Q: What does rev-vdW-DF2 give for 2L In2Te3 (α-In2Se3 type, fourfold sides inward, AcBbA BcCaB) (bottom-up stacking notation, uppercase anions) (remark: not checked against measurements; a layer's own planes slip at some shifts, so it may keep its form only by symmetry; sensitive to the choice of valence shells)?
A: The interlayer spacing between the facing atomic planes is 3.225 Å.

Task: estimate the RPBE//rev-vdW-DF2 result for the reaction Si2Cl6* → 2 SiCl3* on Si-terminated tetragonal MoSi2(112) precovered with 2.4 (CH3)3CN per nm² (slab cell with a surface area of 1.65 nm²) (remark: the clean surface's value is doubtful; only an estimate, as no saddle converged; the clean surface's cell may differ in width; it binds differently on the clean surface).
Answer: energy of the transition state less that on the clean surface, both relative to the gas 1.34 eV

Q: What does PBEsol on r²SCAN+rVV10 geometries give for a free-standing (110) film of 6 cation layers cut from rutile (P42/mnm) GeO2 (2×1 cell, bare, doped with 1 Hf for Ge per 36 Å² cell, dopants in the outermost cation layer) (remark: the same calculation in r2SCAN+rVV10 missed its lab check)?
A: The segregation energy from the film's middle (negative if favorable) is -0.176 eV per Hf.

Task: estimate the rev-vdW-DF2 result for a 5-atom Ru cluster on bare GaN(10-10) (lowest form found, unreacted with the surface) (remark: the same calculation in r2SCAN+rVV10 missed its lab check; the intact adatom is only metastable; a larger cell may hold a lower, longer shape).
Answer: binding energy per atom against isolated adatoms (positive if bound) 1.79 eV and energy to detach one atom as an isolated adatom 2.53 eV